scalar-relativistic MP2 predicts that the Ni + Mo system (two neutral atoms in free space) (lowest state found, E(AB) − E(A) − E(B)) (remark: not checked against measurements; less sure, as one determinant describes the pair poorly; far from CCSD(T), as second order isn't enough) has an interaction energy at a separation of 1.3 Å of 20.39 eV, an interaction energy at a separation of 1.6 Å of 1.662 eV and an interaction energy at a separation of 1.8 Å of -2.383 eV.

scalar-relativistic CCSD(T) gives an isolated pair of neutral Ta and Tl atoms (lowest electronic state found, relative to the separate atoms) (remark: not checked against measurements; lacks spin-orbit coupling, which matters here) an interaction energy at a separation of 2 Å of 4.361 eV, an interaction energy at a separation of 2.2 Å of 1.071 eV, an interaction energy at a separation of 2.4 Å of -0.581 eV and an interaction energy at a separation of 2.6 Å of -1.308 eV.

scalar-relativistic r2SCAN gives the He + Pb system (two neutral atoms in free space) (lowest state found, E(AB) − E(A) − E(B)) (remark: not checked against measurements; lacks spin-orbit coupling, which matters here) an interaction energy at a separation of 0.6 Å of 169.3 eV, an interaction energy at a separation of 0.7 Å of 104.4 eV, an interaction energy at a separation of 0.8 Å of 66.48 eV, an interaction energy at a separation of 0.9 Å of 42.98 eV, an interaction energy at a separation of 1 Å of 27.99 eV and an interaction energy at a separation of 1.1 Å of 18.35 eV.

scalar-relativistic ωB97M-V gives the Ca + Nb system (two neutral atoms in free space) (lowest state found, E(AB) − E(A) − E(B)) (remark: not checked against measurements) an interaction energy at a separation of 0.6 Å of 843.2 eV, an interaction energy at a separation of 0.7 Å of 513.9 eV, an interaction energy at a separation of 0.8 Å of 316.7 eV, an interaction energy at a separation of 0.9 Å of 195.7 eV, an interaction energy at a separation of 1 Å of 125.6 eV and an interaction energy at a separation of 1.1 Å of 82.06 eV.

scalar-relativistic r2SCAN gives the V + Pd system (two neutral atoms in free space) (lowest state found, E(AB) − E(A) − E(B)) (remark: not checked against measurements) an interaction energy at a separation of 0.6 Å of 987.4 eV, an interaction energy at a separation of 0.7 Å of 545.4 eV and an interaction energy at a separation of 0.8 Å of 311.4 eV.

scalar-relativistic CCSD(T) gives the Lu + Bi system (two neutral atoms in free space) (lowest state found, E(AB) − E(A) − E(B)) (remark: not checked against measurements) an interaction energy at a separation of 1.1 Å of 220.7 eV.

scalar-relativistic PBE0 predicts that an isolated pair of neutral C and O atoms (lowest electronic state found, relative to the separate atoms) (remark: not checked against measurements) has an interaction energy at a separation of 0.05 Å of 9977.2 eV, an interaction energy at a separation of 0.07 Å of 6394.6 eV, an interaction energy at a separation of 0.1 Å of 3844.1 eV, an interaction energy at a separation of 0.125 Å of 2713.3 eV, an interaction energy at a separation of 0.15 Å of 1994.0 eV and an interaction energy at a separation of 0.2 Å of 1168.5 eV.

scalar-relativistic CCSD(T) gives the Sr + Ta system (two neutral atoms in free space) (lowest state found, E(AB) − E(A) − E(B)) (remark: not checked against measurements; lacks spin-orbit coupling, which matters here; less sure, as one determinant describes the pair poorly) an interaction energy at a separation of 2.2 Å of 1.905 eV and an interaction energy at a separation of 2.4 Å of 0.931 eV.

scalar-relativistic ωB97M-V gives the K + Mo system (two neutral atoms in free space) (lowest state found, E(AB) − E(A) − E(B)) (remark: not checked against measurements) an interaction energy at a separation of 0.25 Å of 8528.0 eV, an interaction energy at a separation of 0.3 Å of 5642.0 eV, an interaction energy at a separation of 0.35 Å of 3922.5 eV, an interaction energy at a separation of 0.4 Å of 2716.8 eV, an interaction energy at a separation of 0.45 Å of 1942.1 eV and an interaction energy at a separation of 0.5 Å of 1433.0 eV.

scalar-relativistic PBE0 predicts that an isolated pair of neutral Ru and Pt atoms (lowest electronic state found, relative to the separate atoms) (remark: not checked against measurements) has an interaction energy at a separation of 0.9 Å of 413.1 eV and an interaction energy at a separation of 1 Å of 248.3 eV.

scalar-relativistic r2SCAN gives the Al + Ba system (two neutral atoms in free space) (lowest state found, E(AB) − E(A) − E(B)) (remark: not checked against measurements) an interaction energy at a separation of 1.2 Å of 71.21 eV, an interaction energy at a separation of 1.3 Å of 50.68 eV, an interaction energy at a separation of 1.4 Å of 35.53 eV, an interaction energy at a separation of 1.5 Å of 24.71 eV, an interaction energy at a separation of 1.6 Å of 17.10 eV and an interaction energy at a separation of 1.8 Å of 8.031 eV.

scalar-relativistic LDA gives the Zn + Cs system (two neutral atoms in free space) (lowest state found, E(AB) − E(A) − E(B)) (remark: not checked against measurements) an interaction energy at a separation of 0.3 Å of 9784.7 eV, an interaction energy at a separation of 0.35 Å of 6593.4 eV, an interaction energy at a separation of 0.4 Å of 4627.5 eV, an interaction energy at a separation of 0.45 Å of 3254.5 eV, an interaction energy at a separation of 0.5 Å of 2335.7 eV and an interaction energy at a separation of 0.6 Å of 1297.7 eV.

scalar-relativistic MP2 gives the V + Pt system (two neutral atoms in free space) (lowest state found, E(AB) − E(A) − E(B)) (remark: not checked against measurements; lacks spin-orbit coupling, which matters here) an interaction energy at a separation of 1 Å of 140.0 eV, an interaction energy at a separation of 1.1 Å of 83.35 eV, an interaction energy at a separation of 1.2 Å of 48.78 eV, an interaction energy at a separation of 1.3 Å of 26.97 eV and an interaction energy at a separation of 2 Å of -3.812 eV.

scalar-relativistic LDA gives the Be + V system (two neutral atoms in free space) (lowest state found, E(AB) − E(A) − E(B)) (remark: not checked against measurements) an interaction energy at a separation of 0.3 Å of 882.9 eV, an interaction energy at a separation of 0.35 Å of 604.3 eV, an interaction energy at a separation of 0.4 Å of 429.2 eV, an interaction energy at a separation of 0.45 Å of 315.4 eV, an interaction energy at a separation of 0.5 Å of 238.1 eV and an interaction energy at a separation of 0.6 Å of 141.3 eV.

scalar-relativistic LDA predicts that an isolated pair of neutral B and Re atoms (lowest electronic state found, relative to the separate atoms) (remark: not checked against measurements; lacks spin-orbit coupling, which matters here) has an interaction energy at a separation of 0.7 Å of 185.3 eV, an interaction energy at a separation of 0.8 Å of 107.8 eV, an interaction energy at a separation of 0.9 Å of 63.49 eV, an interaction energy at a separation of 1 Å of 36.98 eV, an interaction energy at a separation of 1.1 Å of 20.41 eV and an interaction energy at a separation of 1.2 Å of 9.932 eV.

scalar-relativistic PBE0 predicts that the Sc + Pb system (two neutral atoms in free space) (lowest state found, E(AB) − E(A) − E(B)) (remark: not checked against measurements; lacks spin-orbit coupling, which matters here) has an interaction energy at a separation of 1 Å of 191.3 eV, an interaction energy at a separation of 1.1 Å of 128.5 eV, an interaction energy at a separation of 1.2 Å of 87.53 eV, an interaction energy at a separation of 1.3 Å of 59.77 eV, an interaction energy at a separation of 1.4 Å of 40.87 eV and an interaction energy at a separation of 1.5 Å of 27.71 eV.

scalar-relativistic ωB97M-V predicts that the Ne + Fe system (two neutral atoms in free space) (lowest state found, E(AB) − E(A) − E(B)) (remark: not checked against measurements) has an interaction energy at a separation of 1.6 Å of 3.021 eV, an interaction energy at a separation of 1.8 Å of 1.470 eV, an interaction energy at a separation of 2 Å of 0.844 eV, an interaction energy at a separation of 2.2 Å of 0.509 eV, an interaction energy at a separation of 2.4 Å of 0.305 eV and an interaction energy at a separation of 2.6 Å of 0.176 eV.

scalar-relativistic ωB97M-V gives the Te + Xe system (two neutral atoms in free space) (lowest state found, E(AB) − E(A) − E(B)) (remark: not checked against measurements) an interaction energy at a separation of 0.8 Å of 805.2 eV, an interaction energy at a separation of 0.9 Å of 517.9 eV, an interaction energy at a separation of 1 Å of 336.4 eV, an interaction energy at a separation of 1.1 Å of 224.4 eV, an interaction energy at a separation of 1.2 Å of 153.8 eV and an interaction energy at a separation of 1.3 Å of 107.4 eV.

scalar-relativistic CCSD(T) gives an isolated pair of neutral V and Au atoms (lowest electronic state found, relative to the separate atoms) (remark: not checked against measurements) an interaction energy at a separation of 0.35 Å of 6750.7 eV, an interaction energy at a separation of 0.4 Å of 4605.9 eV, an interaction energy at a separation of 0.45 Å of 3235.4 eV, an interaction energy at a separation of 0.5 Å of 2340.0 eV, an interaction energy at a separation of 0.6 Å of 1293.6 eV and an interaction energy at a separation of 0.7 Å of 726.9 eV.

scalar-relativistic CCSD(T) predicts that an isolated pair of neutral Se and Hf atoms (lowest electronic state found, relative to the separate atoms) (remark: not checked against measurements; lacks spin-orbit coupling, which matters here; less sure, as one determinant describes the pair poorly) has an interaction energy at a separation of 1.2 Å of 79.61 eV.

scalar-relativistic Hartree-Fock gives the Pt + Bi system (two neutral atoms in free space) (lowest state found, E(AB) − E(A) − E(B)) (remark: not checked against measurements; lacks spin-orbit coupling, which matters here) an interaction energy at a separation of 2 Å of 4.343 eV, an interaction energy at a separation of 2.2 Å of 1.184 eV and an interaction energy at a separation of 2.4 Å of -0.213 eV.

scalar-relativistic ωB97M-V predicts that the Ni + I system (two neutral atoms in free space) (lowest state found, E(AB) − E(A) − E(B)) (remark: not checked against measurements) has an interaction energy at a separation of 1.3 Å of 38.56 eV, an interaction energy at a separation of 1.4 Å of 23.83 eV, an interaction energy at a separation of 1.5 Å of 14.29 eV, an interaction energy at a separation of 1.6 Å of 8.029 eV, an interaction energy at a separation of 1.8 Å of 1.186 eV and an interaction energy at a separation of 2 Å of -1.810 eV.

scalar-relativistic MP2 predicts that the Co + Tc system (two neutral atoms in free space) (lowest state found, E(AB) − E(A) − E(B)) (remark: not checked against measurements) has an interaction energy at a separation of 0.3 Å of 7531.4 eV, an interaction energy at a separation of 0.35 Å of 5048.8 eV, an interaction energy at a separation of 0.4 Å of 3511.9 eV, an interaction energy at a separation of 0.45 Å of 2501.9 eV, an interaction energy at a separation of 0.5 Å of 1831.3 eV and an interaction energy at a separation of 0.6 Å of 1002.1 eV.

scalar-relativistic LDA gives the Sb + La system (two neutral atoms in free space) (lowest state found, E(AB) − E(A) − E(B)) (remark: not checked against measurements) an interaction energy at a separation of 0.8 Å of 761.9 eV, an interaction energy at a separation of 0.9 Å of 484.4 eV, an interaction energy at a separation of 1 Å of 312.8 eV, an interaction energy at a separation of 1.1 Å of 207.5 eV, an interaction energy at a separation of 1.2 Å of 141.5 eV and an interaction energy at a separation of 1.3 Å of 97.90 eV.